Calculated properties

crystal & space group & case & functional & result \\
\hline
theta-CuGa$_{2}$ & P4/mmm & neutral antisite Cu on the Ga sublattice (Cu$_\text{Ga}$), copper-rich, 24 atoms/cell & MACE-MPA-0 (machine-learned potential) & formation enthalpy 0.06 eV \\
B1 scandium nitride(001) surface & - & 9.0 Å thick film & DFT (r2SCAN) & E$_{vac}$ − E$_{CBM}$ 3.25 eV \\